Computed values

[HSE06] O vacancy in an W(110)–a-SiO2–W(110) sandwich containing 1.8 surplus O atoms per nm², within the amorphous SiO2 layer, d = 7.5 Å from the electrode's outermost plane, interface 1, 2 Si neighbours, 8.8×10¹³ cm^-2 (remark: one site in one model; includes a wider rearrangement of the stack; not checked against measurements): E_f at the electrode's E_F (O2 molecule reference) = 5.56 eV, E_scav(O), this site → interstitial in the electrode interior (negative = exothermic) = 6.42 eV, O transfer energy from this site to the nearer interface (negative = favourable) = 1.54 eV
[r2SCAN+rVV10] rearranged fluorinated monoclinic HfO2(-111) with surface F, after 2-for-1 replacement of oxygen by fluorine (0.8 O replaced per nm²), removal of one surface atom as HfF4(g), 1.31 nm^2 surface supercell (remark: not checked against measurements; a rebuilt layer, which a real surface needn't reach; an upper bound): removal energy at the easiest site found, with any ligands taken from the surface = 2.74 eV
[r2SCAN-D4//ωB97X-D3(BJ)] gaseous ZnMe(CH2tBu), name: methyl(neopentyl)zinc (remark: this method's mean absolute error is over its lab check's limit): first vertical ionization energy = 8.50 eV
[HISS] STHs (O-O peroxide defect, q = +2) in a-In-Ga-O (In/Ga = 1/1), on atoms within a few Å of an O site at the top of the valence band, originally bonded to In at 2.00 Å, In at 2.04 Å (remark: a learned potential made the glass; not checked against measurements, and a related check on crystals missed; one site in one model; includes a lasting rearrangement of the glass): transition level (0/+2) below E_c = 2.03 eV, transition level (0/+2) above E_v = 1.47 eV
[r2SCAN+rVV10] amorphous Si3N4 film surface with NH2 and NH site densities of 4.3 and 4.3 nm⁻², respectively, reaction N-H* + SiMe3(NMe2) → N-SiMe3* + HNMe2 (SiMe3(NMe2) = (dimethylamino)trimethylsilane), simulation cell cross-section 1.16 nm² (remark: one patch of a glass that a learned potential made; the slab has a lower form): d_TS(H–N) of the bond formed in the reaction = 1.10 Å, d_TS(Si–N) of the bond formed in the reaction = 2.41 Å, N–H separation at the saddle point for the bond that breaks = 1.58 Å, Si–N separation at the saddle point for the bond that breaks = 1.89 Å, lower bound on the imaginary frequency of the transition state = 195 cm^-1, zero-point energy difference between the transition state and the separated reactants = 0.03 eV
[B2GP-PLYP-D3(BJ)//ωB97X-D3(BJ)] the gas-phase dissociative electron attachment e⁻ + Sb(NMe2) → Sb⁻ + NMe2 (remark: not checked against measurements; a ground state's spin is unsure): thermochemical threshold E_th(0 K) = 0.94 eV
[r2SCAN+rVV10] Si(111), with one H on each top Si atom, etch step (*Si)GeHF2 + HF(g) + H2O(g) → *SiH + GeHF3(g) + H2O(g) (HF breaking the last Ge-Si back bond, with H2O as the proton's relay), 1.15 nm² cell: lower bound on the imaginary frequency of the transition state = 977 cm^-1
[rev-vdW-DF2//r2SCAN+rVV10] clean (0001) surface of ruthenium, reaction HfCl4 → HfCl3* + Cl* at a full inhibitor layer of N,N-dimethylaniline (bound by PhNMe2 → C8H10N* + ½ H2; 1.9 per nm²), less one molecule per cell,, simulation cell cross-section 1.57 nm² (remark: not checked against measurements; from a constrained structure, not a true saddle): apparent activation energy relative to the separated reactants = -2.74 eV, activation barrier from the adsorbed state = 0.05 eV, shift of the transition-state energy by the inhibitor, inhibited less uninhibited surface, each at its best site = -0.41 eV
[ωB97M-V/SMD//B3LYP-D4] second transition state in the aqueous cleavage of the Ge-H bond of Ge(GeH3)2F-H (a cluster model of germanium) by HF, 3 further explicit waters, etchant at 1 mol/L, associative path; at this point: Ge-H breaks and H transfer: WBI of the Ge–H bond to the leaving group = 0.40, IAO charge on the central Ge atom = 0.86 e, charge of the departing H atom in the intrinsic atomic orbital basis = -0.28 e
[harmonic transition-state theory on rev-vdW-DF2] bond-breaking step that turns adsorbed CH3C(CH3)NH into adsorbed CH3C(CH3)N plus hydrogen adatom on N/Ti-terminated TiN(100) (remark: this method missed its lab check on barriers): base-10 logarithm of the forward reaction rate constant in s⁻¹ at 200 °C = 3.2, base-10 logarithm of the forward reaction rate constant in s⁻¹ at 300 °C = 5.0, base-10 logarithm of the forward reaction rate constant in s⁻¹ at 400 °C = 6.3, log10 of the site-normalized backward rate constant in s⁻¹ at unit coverages, 300 °C = 9.1, log10 of the reactive sticking coefficient at 300 °C = -3.3
[PBEsol] polar orthorhombic (Pca21) Hf0.5Zr0.5O2 with La on 12.5% of the cation sites and compensating vacancies on 3.12% of the O sites, (001) film at +2% biaxial strain, one quasi-random Hf14Zr14La4O62 cell, single domain, axis 1 the long one and 3 along the polarization as counted from fluorite (remark: not checked against measurements; the polar phase is strongly distorted): piezoelectric tensor element e33 = -1.25 C/m², piezoelectric tensor element e31 = -1.78 C/m², piezoelectric tensor element e32 = -1.86 C/m², piezoelectric tensor element e15 = -0.12 C/m², piezoelectric tensor element e24 = 0.47 C/m²
[HSE06] Ga-on-Hf substitutional defect near the amorphous HfO2/amorphous InGaZn4O7 heterointerface, 6.1 Å deep in the a-HfO2 layer measured from interface 1, bonded to 7 O (remark: one site in one model; includes a wider rearrangement of the stack; this method missed its lab check; includes rebonding): ΔQ (+1/-1) = 16.1 amu^½ Å
[r2SCAN+rVV10] amorphous SiO2 functionalized with Si-CH3 at 4.1 groups per nm², etch step (*O)3Si(CH3) + HF(g) + H2O(g) → (*O)2SiF(CH3) + *OH + H2O(g) (HF breaking the Si-O back bond, with H2O as the proton's relay), initial d(Si-O) = 1.62, 1.64, 1.67 Å and d(Si-C) = 1.85 Å at the reacting Si, 1.62 Å bond broken, cell area 1.45 nm² (remark: one patch of a glass that a learned potential made; one site of one small amorphous model): ZPE correction to the activation energy from the adsorbed state = -0.04 eV, ΔE_ZPE of the transition state vs. separated reactants = 0.13 eV, ΔE_ZPE (coadsorption of both molecules, before reaction) = 0.17 eV
[HSE06+rVV10 on r2SCAN+rVV10 geometries] one Bi atom on a free-standing trigonal-prismatic (1H) MoS2 monolayer missing one S atom from its upper face (remark: not checked against measurements): out-of-plane diffusion barrier across the sheet from the top side, from the landing site = 8.17 eV, activation energy for passing through the sheet from below, starting from the landing site = 5.43 eV
[r2SCAN+rVV10] HfO2:Be (Pca2₁, 3.12% cation-site substitution, 1.56% of O sites vacant for charge balance), zero stress, single Hf31BeO63 SQS, single domain, axis 1 ∥ long axis, axis 3 ∥ P (fluorite reference) (remark: not checked against measurements): C11 = 378 GPa, C22 = 391 GPa, C33 = 377 GPa, C23 = 124 GPa, C13 = 113 GPa, C12 = 148 GPa
[B2GP-PLYP-D3(BJ)//ωB97X-D3(BJ)] gas-phase dissociative electron attachment e⁻ + SnMe2(NMe2) → SnMe2 + NMe2⁻ (remark: not checked against measurements): thermochemical threshold E_th(0 K) = 1.12 eV
[CCSD(T)//ωB97X-D3(BJ)] GeCl2I⁺ + I + 2e⁻ channel in electron ionization of gaseous GeCl2I2 (remark: not checked against measurements): thermochemical threshold E_th(0 K) = 10.51 eV
[RPBE] a single Mo adatom on Mo(110) with Ge in a quarter of its top layer (remark: not checked against measurements; the added element's arrangement is assumed): activation energy for adatom hopping along the easiest direction = 0.849 eV, activation energy for adatom exchange with a surface atom = 0.530 eV
[RPBE] alpha-Fe, substitutional Si atom (Si_Fe) (remark: this method missed its lab check): relaxation volume ΔV_rel = 1.6 Å3, formation energy sensitivity to equibiaxial tensile strain in the (110) plane, ∂E_form/∂ε = -19 meV/%, strain coefficient of the formation energy for uniaxial stress along [100], tension positive = -5 meV/%
[HSE06 on r2SCAN geometries] a-In-Ga-O (cation ratio In:Ga = 1:2), O atom (bonded to 2 In and 2 Ga; 3.51 Å from the defect) at interstitial H (charge -1; as a hydroxyl; nearest metals Ga at 2.5 Å, In at 2.6 Å, Ga at 2.6 Å, In at 2.8 Å and Ga at 2.9 Å) (remark: such values missed their lab check; a learned potential made the glass; metals trap two of the electrons, and in HSE06 such forms are almost never as stable as charge +1; includes a lasting rearrangement of the glass): C_Q (e²qQ/h) of ¹⁷O = -3.66 MHz
[binary-encounter-Bethe (BEB) theory on Hartree-Fock orbitals with an ωB97M-V threshold] gaseous RhI, name: rhodium monoiodide (remark: not checked against measurements; its ionization threshold is unsure; Hartree-Fock's electronic state may differ from DFT's): Maxwell-averaged electron ionisation rate coefficient ⟨σv⟩ at T_e = 2 eV = 1.2e-15 m³/s, Maxwell-averaged electron ionisation rate coefficient ⟨σv⟩ at T_e = 3 eV = 6.8e-15 m³/s, Maxwell-averaged electron ionisation rate coefficient ⟨σv⟩ at T_e = 5 eV = 3.1e-14 m³/s, Maxwell-averaged electron ionisation rate coefficient ⟨σv⟩ at T_e = 10 eV = 1.2e-13 m³/s
[r2SCAN molecular dynamics] MgO (Fm-3m), recoiling Mg atom, bonded to 6 O, 184-atom cell at 0 K, kicked along [0.39 -0.47 -1], 32° from pointing at a bonded neighbour, on a line that passes 1.1 Å from the O atom 1.8 Å ahead: greatest distance of the primary recoil atom from its original site for an initial kinetic energy of 11.9 eV = 1.49 Å, greatest distance of the primary recoil atom from its original site for an initial kinetic energy of 14.3 eV = 1.68 Å, greatest distance of the primary recoil atom from its original site for an initial kinetic energy of 17.2 eV = 1.85 Å, greatest distance of the primary recoil atom from its original site for an initial kinetic energy of 20.6 eV = 2.00 Å, greatest distance of the primary recoil atom from its original site for an initial kinetic energy of 24.8 eV = 2.15 Å, greatest distance of the primary recoil atom from its original site for an initial kinetic energy of 29.7 eV = 2.29 Å
[r2SCAN] an extra H atom in amorphous Pd78Cu6Si16, mean over cells, without zero-point energy (remark: this method missed its lab check on diffusion barriers; for H in metallic glasses such barriers are mostly above the measured ones; a learned potential made the glass): E_a,perm (per atom, vs. H2 gas) = 0.10 eV
[PW6B95-D3(BJ)//ωB97X-D3(BJ)] the gas-phase protolysis ScCl3 + N2H4 → Sc(NH2NH)Cl2 + HCl (remark: the same calculation in ωB97M-V missed its lab check on transition metals' reaction enthalpies): 298 K reaction enthalpy = 22.9 kJ/mol